Simulation summary

r2SCAN run on O-site Cl in amorphous Ga-Zn mixed oxide ([Ga]:[Zn] = 1:2), charge +1, as a chloride ion, with Cl bonded to Zn at 2.27 Å, Zn at 2.42 Å, Zn at 2.58 Å (remark: a learned potential made the glass) finished: maximum harmonic wavenumber ν̃_max of the defect atoms, host held fixed = 262 1/cm, net atomic charge of that Cl from Bader analysis = -0.64 e
r2SCAN run on single added water, H₂O or 2OH, in amorphous Ga–Zn–O (Ga:Zn = 5:1 at.), charge 0, as a whole molecule, with O bonded to Ga at 2.14 Å (remark: a learned potential made the glass) finished: maximum harmonic wavenumber ν̃_max of the defect atoms, host held fixed = 3636 1/cm, net atomic charge of that O from Bader analysis = -1.24 e
r2SCAN run on one F atom replacing one O atom in a-InGaZnO4 cooled at a rate of 3 K ps⁻¹, charge +1, as a fluoride ion, with F bonded to In at 2.23 Å, Zn at 2.24 Å, In at 2.30 Å (remark: a learned potential made the glass) finished: maximum harmonic wavenumber ν̃_max of the defect atoms, host held fixed = 337 1/cm, net atomic charge of that F from Bader analysis = -0.80 e
r2SCAN run on Cl on O's site in amorphous In-Ga-Zn oxide (In:Ga:Zn = 2:1:2), charge +1, as a chloride ion, with Cl bonded to In at 2.59 Å, Zn at 2.66 Å, Zn at 2.74 Å, In at 2.76 Å (remark: a learned potential made the glass) finished: maximum harmonic wavenumber ν̃_max of the defect atoms, host held fixed = 227 1/cm, net atomic charge of that Cl from Bader analysis = -0.66 e
r2SCAN run on O-site F in amorphous Ga-Zn mixed oxide ([Ga]:[Zn] = 2:1), fluorine incorporated as fluoride, bridging two gallium atoms at 1.95 and 2.18 Å, defect charge +1 (remark: a learned potential made the glass) finished: maximum harmonic wavenumber ν̃_max of the defect atoms, host held fixed = 382 1/cm, net atomic charge of that F from Bader analysis = -0.81 e